{"formula": "Sc2GeS", "sg": "No. 166", "case": "As substitutional on S, 1/7 substitution", "xc": "r2SCAN meta-GGA", "density of states within about 0.4 eV of the Fermi level [states/eV per atom]": 0.299}
{"formula": "Co2BaS3", "sg": "No. 63", "case": "Se substitutional on S (4-fold site), 1/12 substitution", "xc": "r2SCAN+rVV10", "density of states within about 0.4 eV of the Fermi level [states/eV per atom]": 0.450, "spin polarisation near the Fermi level [%]": -60.68, "net spin moment of the cell [μB]": 23.83, "largest spin moment on one atom [μB]": 2.343}
{"formula": "MgPd2Ga", "sg": "P4/mmm", "case": "neutral Ga-on-Pd antisite, 32-atom cell", "xc": "r2SCAN+rVV10", "density of states within about 0.4 eV of the Fermi level [states/eV per atom]": 0.349}
{"formula": "GaNiV", "sg": "No. 107", "case": "neutral vacant Ni site, 27-site supercell", "xc": "DFT (PBEsol)", "density of states within about 0.4 eV of the Fermi level [states/eV per atom]": 0.790}
{"formula": "ordered ZrTe0.5Se0.5", "sg": "No. 38", "xc": "DFT-LDA", "density of states within about 0.4 eV of the Fermi level [states/eV per atom]": 0.491}
{"formula": "Cu3SbS4", "sg": "No. 31", "case": "Rh substitutional on Cu (site 2 of 2), 1/12 substitution", "xc": "r2SCAN meta-GGA", "remark": "doubtful: the average over energy may be far from the value at the Fermi level itself, and can even change the other way", "density of states within about 0.4 eV of the Fermi level [states/eV per atom]": 0.361}
{"formula": "In2AgCuTe4", "sg": "No. 6", "xc": "DFT (PBEsol)", "density of states within about 0.4 eV of the Fermi level [states/eV per atom]": 0.174, "energy of mixing from CuInTe2 and AgInTe2 in the R3m structure [meV/atom]": 0.263}
{"formula": "Ta2WMo", "sg": "F-43m", "case": "Ag substituting for Mo, 1 in 8", "xc": "OFR2", "density of states within about 0.4 eV of the Fermi level [states/eV per atom]": 0.729}
{"formula": "Sc2HfIr2", "sg": "P-3m1", "case": "neutral Hf-on-Ir antisite, 45-atom cell", "xc": "rev-vdW-DF2", "density of states within about 0.4 eV of the Fermi level [states/eV per atom]": 0.658}
{"formula": "alpha-SnO", "sg": "P4/nmm", "case": "Pb substituting for Sn, 1 in 16", "xc": "r2SCAN+rVV10", "density of states within about 0.4 eV of the Fermi level [states/eV per atom]": 0.036}
{"formula": "BiAg5Sc6", "sg": "No. 71", "case": "neutral vacant Ag site (site 1 of 3), 24-site supercell", "xc": "r2SCAN+SOC", "density of states within about 0.4 eV of the Fermi level [states/eV per atom]": 0.917}
{"formula": "CsCl-type TbMg", "case": "Mn substitutional on Mg, 12.5% Mn substitution", "xc": "DFT (PBEsol)", "density of states within about 0.4 eV of the Fermi level [states/eV per atom]": 3.842, "spin polarisation near the Fermi level [%]": -74.62, "net spin moment of the cell [μB]": 51.55, "largest spin moment on one atom [μB]": 5.885}
{"formula": "ordered Ta2Te2.5Se0.5", "sg": "No. 6", "xc": "DFT (PBEsol)", "density of states within about 0.4 eV of the Fermi level [states/eV per atom]": 0.428}
{"formula": "ZrIn2Al", "sg": "I4/mmm", "case": "Zn substituting for Al, 1 in 9", "xc": "DFT (PBEsol)", "density of states within about 0.4 eV of the Fermi level [states/eV per atom]": 0.383}
{"formula": "Bi3Pt2Mg8", "sg": "No. 65", "xc": "BLYP", "density of states within about 0.4 eV of the Fermi level [states/eV per atom]": 0.329}
{"formula": "Ru2O5", "sg": "C2/c", "case": "F substituting for O (site 2 of 3), 1 in 20", "xc": "r2SCAN meta-GGA", "density of states within about 0.4 eV of the Fermi level [states/eV per atom]": 0.614}
{"formula": "ZrCu4Zn", "sg": "F-43m", "xc": "optPBE-vdW", "density of states within about 0.4 eV of the Fermi level [states/eV per atom]": 0.398}
{"formula": "ordered W0.25Mo0.75", "sg": "No. 223", "case": "neutral vacant Mo site, 32-site supercell", "xc": "DFT (PBEsol)", "density of states within about 0.4 eV of the Fermi level [states/eV per atom]": 0.693}
{"formula": "CuCoLa2C", "sg": "No. 123", "case": "neutral Co self-interstitial, 30-site supercell", "xc": "DFT-LDA", "density of states within about 0.4 eV of the Fermi level [states/eV per atom]": 0.596}
{"formula": "PtCo3Fe3", "sg": "No. 107", "xc": "r2SCAN meta-GGA", "density of states within about 0.4 eV of the Fermi level [states/eV per atom]": 0.575, "spin polarisation near the Fermi level [%]": -55.28, "largest spin moment on one atom [μB]": 3.126}
{"formula": "Mo2WC3", "sg": "No. 189", "case": "P substitutional on C, 1/18 substitution", "xc": "HISS", "density of states within about 0.4 eV of the Fermi level [states/eV per atom]": 0.111}
{"formula": "L12 NbRu3", "sg": "Pm-3m", "case": "Ni substituting for Nb, 1 in 8", "xc": "r2SCAN meta-GGA", "density of states within about 0.4 eV of the Fermi level [states/eV per atom]": 1.051}
{"formula": "RuCo5", "sg": "P-3m1", "xc": "DFT (PBEsol)", "density of states within about 0.4 eV of the Fermi level [states/eV per atom]": 1.043, "spin polarisation near the Fermi level [%]": -32.17, "largest spin moment on one atom [μB]": 1.656}
{"formula": "Zr2IrPtSi2", "sg": "Pmn21", "xc": "DFT (PBEsol)", "density of states within about 0.4 eV of the Fermi level [states/eV per atom]": 0.485, "shear modulus (Hill average) [GPa]": 116.3, "Young's modulus (Hill average) [GPa]": 294.5, "Poisson's ratio (Hill average)": 0.266, "longitudinal speed of sound in a polycrystal [km/s]": 5.787, "transverse speed of sound in a polycrystal [km/s]": 3.267}
{"formula": "MoZr2Si2", "sg": "No. 127", "case": "In substitutional on Si, 1/12 substitution", "xc": "r2SCAN meta-GGA", "density of states within about 0.4 eV of the Fermi level [states/eV per atom]": 0.374}
{"formula": "cubic spinel V2ZnO4", "xc": "HSEsol", "remark": "not the ground state", "density of states within about 0.4 eV of the Fermi level [states/eV per atom]": 0.019, "largest spin moment on one atom [μB]": 1.643, "lab value": "ordered moment = 0.8 μB (for V)"}
{"formula": "Zn2AuY4Mg", "sg": "No. 166", "xc": "r2SCAN+rVV10", "density of states within about 0.4 eV of the Fermi level [states/eV per atom]": 0.683}
{"formula": "RhZrAs", "sg": "No. 157", "case": "neutral vacant Zr site, 27-site supercell", "xc": "r2SCAN+rVV10", "remark": "doubtful: the average over energy may be far from the value at the Fermi level itself, and can even change the other way", "density of states within about 0.4 eV of the Fermi level [states/eV per atom]": 0.518}
{"formula": "Nb2RhS6", "case": "neutral Rh vacancy in a sheet, 45-atom cell", "xc": "mBEEF", "density of states within about 0.4 eV of the Fermi level [states/eV per atom]": 0.351}
{"formula": "CuGdGe", "sg": "No. 194", "case": "Sn substitutional on Ge, 1/8 substitution", "xc": "r2SCAN meta-GGA", "density of states within about 0.4 eV of the Fermi level [states/eV per atom]": 0.300, "spin polarisation near the Fermi level [%]": 41.55, "net spin moment of the cell [μB]": 56.62, "largest spin moment on one atom [μB]": 6.822}
{"formula": "In2PtSc", "sg": "No. 12", "xc": "HISS", "density of states within about 0.4 eV of the Fermi level [states/eV per atom]": 0.417}
{"formula": "BaYCo2O5", "sg": "P4/mmm", "xc": "DFT (PBEsol)", "density of states within about 0.4 eV of the Fermi level [states/eV per atom]": 0.720, "spin polarisation near the Fermi level [%]": -47.78, "largest spin moment on one atom [μB]": 0.720}